Calculated properties

SiH3SiH2SiH2 adsorbed on Si-terminated IrSi(011) (axes b < a < c) precovered with 5.1 F per nm², 1.57 nm² cell by rev-vdW-DF2 → shortest bond from adsorbate Si to surface Ir 2.35 Å, shortest bond from adsorbate H to surface Ir 1.63 Å, longest Si-H bond length within the adsorbate 1.86 Å, Si-Si bond length within the adsorbate 2.36 Å